La3Mg7In4 [C2/m] was studied in r²SCAN+rVV10, where its elongation of the Wulff polyhedron equals 1, its Wulff shape flatness equals 1.086, its Wulff area ratio A_{hkl}/A_total for the dominant form equals 16 %, its surface energy weighted by Wulff facet area fractions equals 1.03 J/m2, its E_form (5 nm NP) equals -0.184 eV atom⁻¹ and its sphericity of the Wulff shape equals 0.96.
BaVN2 [Cmce, no. 64] was studied in r²SCAN, where its formation enthalpy equals -1.29 eV atom⁻¹.